a-InGaZnO₄ cooled at a rate of 3 × 10¹² K/s, Zn atom (bonded to 4 O at 1.86 to 2.08 Å), defect-free, quenched sample 3 by HSE06 on r2SCAN geometries (remark: such values missed their lab check; a learned potential made the glass; the sign means little, as η is near 1) -> C_Q (e²qQ/h) of ⁶⁷Zn 32.2 MHz
amorphous mixed oxide of indium, gallium and zinc in the atomic proportions 1:3:6, Zn atom (bonded to 4 O and 1 H; to 4 O without the defect; 1.71 Å from the defect) at interstitial H (charge -1; as H on metal; nearest metals Zn at 1.6 Å, Zn at 1.7 Å, Ga at 2.3 Å, Zn at 2.8 Å and In at 3.1 Å) by r2SCAN meta-GGA (remark: such values missed their lab check; a learned potential made the glass; usually not the lowest form at this charge) -> C_Q (e²qQ/h) of ⁶⁷Zn -19.4 MHz, η (EFG) 0.64
amorphous mixed oxide of indium, gallium and zinc in the atomic proportions 5:1:6, Zn atom (bonded to 4 O; 3.50 Å from the defect) at an O vacancy holding two H (charge 0; as two H on metals; the missing O was bonded to 2 In and 1 Ga; nearest metals Ga at 1.8 Å, In at 2.1 Å, Zn at 3.0 Å, In at 3.2 Å and Zn at 3.4 Å) by LAK on r2SCAN geometries (remark: such values missed their lab check; a learned potential made the glass; includes a lasting rearrangement of the glass) -> C_Q (e²qQ/h) of ⁶⁷Zn -20.1 MHz
a-In-Zn-O (cation ratio In:Zn = 1:3), Zn atom (bonded to 4 O; 2.50 Å from the defect) at an O vacancy holding one H (charge -1; as H on metal; the missing O was bonded to 1 In and 3 Zn; nearest metals Zn at 1.5 Å, Zn at 2.0 Å, Zn at 2.1 Å, In at 2.1 Å and In at 3.5 Å) by r2SCAN meta-GGA (remark: such values missed their lab check; a learned potential made the glass; it may ionize in a larger cell; metals trap two of the electrons, and in HSE06 such forms are almost never as stable as charge +1; the sign means little, as η is near 1) -> C_Q (e²qQ/h) of ⁶⁷Zn 19.7 MHz, η (EFG) 0.91
amorphous mixed oxide of indium, gallium and zinc in the atomic proportions 1:1:4, Zn atom (bonded to 4 O; 3.85 Å from the defect) at interstitial H (charge +1; as a hydroxyl; nearest metals Zn at 2.3 Å, Zn at 2.4 Å, Zn at 2.5 Å, Zn at 2.6 Å and In at 2.7 Å) by r2SCAN meta-GGA (remark: such values missed their lab check; a learned potential made the glass) -> C_Q (e²qQ/h) of ⁶⁷Zn -20.7 MHz, η (EFG) 0.49
amorphous mixed oxide of indium, gallium and zinc in the atomic proportions 1:1:2, Zn atom (bonded to 4 O; 3.02 Å from the defect) at an O vacancy (charge 0; the missing O was bonded to 2 In and 2 Zn; nearest metals Zn at 1.7 Å, In at 2.2 Å, In at 2.6 Å, Zn at 3.0 Å and Ga at 3.1 Å) by HSE06 on r2SCAN geometries (remark: such values missed their lab check; a learned potential made the glass) -> C_Q (e²qQ/h) of ⁶⁷Zn 24.4 MHz
a-Ga-Zn-O (cation ratio Ga:Zn = 2:1), Zn atom (neighbours O at 1.90, 1.90 and 1.94 Å; nearest metal Zn at 2.97 Å; 2.58 Å from the defect) at an O vacancy (charge +2; the missing O was bonded to 2 Ga and 1 Zn; nearest metals Zn at 2.6 Å, Ga at 2.9 Å, Ga at 3.0 Å, Ga at 3.1 Å and Ga at 3.2 Å) by HSE06 on r2SCAN geometries (remark: such values missed their lab check; a learned potential made the glass) -> C_Q (e²qQ/h) of ⁶⁷Zn 47.3 MHz, η (EFG) 0.10
amorphous In-Ga-Zn oxide (In:Ga:Zn = 2:1:1), Zn atom (bonded to 4 O at 1.87 to 2.12 Å), defect-free, quenched sample 7 by r2SCAN with semicore states (remark: such values missed their lab check; a learned potential made the glass) -> C_Q (e²qQ/h) of ⁶⁷Zn -33.3 MHz
a-In-Zn-O (cation ratio In:Zn = 1:2), Zn atom (bonded to 4 O; 2.94 Å from the defect) at an O vacancy holding one H (charge +1; as H on metal; the missing O was bonded to 1 In and 3 Zn; nearest metals Zn at 1.6 Å, Zn at 2.3 Å, In at 2.3 Å, Zn at 2.9 Å and Zn at 3.6 Å) by LAK on r2SCAN geometries (remark: such values missed their lab check; a learned potential made the glass; includes a lasting rearrangement of the glass) -> C_Q (e²qQ/h) of ⁶⁷Zn -31.0 MHz
amorphous In-Ga-Zn oxide (In:Ga:Zn = 4:2:3), Zn atom (neighbours O at 1.93, 1.97, 2.05 and 2.05 Å; nearest metal Ga at 3.16 Å; 2.48 Å from the defect) at interstitial H (charge +1; as a hydroxyl; nearest metals Zn at 2.4 Å, Zn at 2.5 Å, Zn at 2.6 Å, In at 2.8 Å and In at 3.6 Å) by r2SCAN meta-GGA (remark: such values missed their lab check; a learned potential made the glass; includes a lasting rearrangement of the glass) -> C_Q (e²qQ/h) of ⁶⁷Zn -10.8 MHz, η (EFG) 0.77
amorphous mixed oxide of indium, gallium and zinc in the atomic proportions 1:3:2, Zn atom (bonded to 4 O; 2.83 Å from the defect) at an O vacancy (charge +2; the missing O was bonded to 1 In, 1 Ga and 2 Zn; nearest metals In at 2.4 Å, Zn at 2.5 Å, Zn at 2.8 Å, Ga at 3.0 Å and Ga at 3.3 Å) by HSE06 on r2SCAN geometries (remark: such values missed their lab check; a learned potential made the glass) -> C_Q (e²qQ/h) of ⁶⁷Zn 25.9 MHz
amorphous In-Zn oxide (In:Zn = 1:5), Zn atom (bonded to 4 O; 3.82 Å from the defect) at an O vacancy (charge 0; the missing O was bonded to 3 In; nearest metals In at 1.8 Å, In at 1.9 Å, In at 2.3 Å, Zn at 3.1 Å and Zn at 3.2 Å) by r2SCAN meta-GGA (remark: such values missed their lab check; a learned potential made the glass) -> C_Q (e²qQ/h) of ⁶⁷Zn 23.8 MHz, η (EFG) 0.86
amorphous In-Ga-Zn oxide (In:Ga:Zn = 2:3:1), Zn atom (bonded to 5 O; 2.59 Å from the defect) at interstitial H (charge +1; as a hydroxyl; nearest metals Ga at 2.6 Å, Zn at 2.6 Å, Ga at 2.6 Å, Ga at 2.9 Å and Ga at 3.3 Å) by r2SCAN meta-GGA (remark: such values missed their lab check; a learned potential made the glass) -> C_Q (e²qQ/h) of ⁶⁷Zn 8.4 MHz, η (EFG) 0.43